DFT (r2SCAN) run on Fe13Ga3 (Amm2) finished: lattice constant a = 8.187 Å, lattice constant b = 5.709 Å, lattice constant c = 8.305 Å
DFT (r2SCAN) run on Hf4VC5 (R-3m) finished: lattice constant a = 3.223 Å, lattice constant c = 39.21 Å
DFT (PBEsol) run on Ti3Co5 (Cmmm), Hf_Ti defect (8-fold site), 1 of 12 replaced finished: lattice constant a = 6.427 Å, lattice constant b = 7.652 Å, lattice constant c = 3.878 Å, mean distance from the doped site to its 8 nearest neighbours = 2.518 Å, change in volume per atom = 1.413 %
DFT (r2SCAN) run on LiZn2GaSe4 (I-42m) finished: lattice constant a = 5.738 Å, lattice constant c = 11.14 Å
DFT (PBEsol) run on Ba3Au4Al4 (I-42m), Sr substituting for Ba, 1 in 9 finished: lattice constant a = 8.114 Å, lattice constant c = 8.123 Å, mean distance from the doped site to its 8 nearest neighbours = 3.301 Å, change in volume per atom = -0.611 %
DFT (r2SCAN) run on Ba2ZnBi2 (C2/c), In_Zn defect, 1 of 6 replaced finished: lattice constant a = 10.30 Å, lattice constant b = 14.50 Å, lattice constant c = 7.219 Å, mean distance from the doped site to its 4 nearest neighbours = 3.000 Å, change in volume per atom = 1.286 %
r2SCAN+rVV10 run on ordered GeS0.5Se0.5 (Pmn2_1), Cl_S defect, Cl doping level: 12.5% finished: lattice constant a = 3.692 Å, lattice constant b = 10.77 Å, lattice constant c = 4.485 Å, mean distance from the doped site to its 3 nearest neighbours = 2.740 Å, change in volume per atom = 0.004 %
DFT (r2SCAN) run on BeZn2S3 (Imm2) finished: lattice constant a = 3.675 Å, lattice constant b = 11.04 Å, lattice constant c = 5.240 Å
DFT (r2SCAN) run on Au4Hf2ZrSn4 (Fmm2), Zn_Sn defect (site 1 of 2), 1 of 12 replaced finished: lattice constant a = 9.078 Å, lattice constant b = 9.082 Å, lattice constant c = 12.81 Å, mean distance from the doped site to its 4 nearest neighbours = 2.768 Å, change in volume per atom = -0.375 %
hybrid DFT (HSE06) run on Ca2BN2F (Pnma), Ni_B defect, 1 of 8 replaced finished: lattice constant a = 9.196 Å, lattice constant b = 3.659 Å, lattice constant c = 10.12 Å, mean distance from the doped site to its 2 nearest neighbours = 1.659 Å, change in volume per atom = 1.667 %
hybrid DFT (HSE06) run on 2H-barium nickelate (P6_3/mmc), Pb_Ni defect, 1 of 6 replaced finished: lattice constant a = 5.703 Å, lattice constant c = 4.964 Å, mean distance from the doped site to its 6 nearest neighbours = 2.150 Å, change in volume per atom = 6.123 %
DFT (r2SCAN) run on PtPd12Bi3 (P4/mmm) finished: lattice constant a = 4.050 Å, lattice constant c = 16.25 Å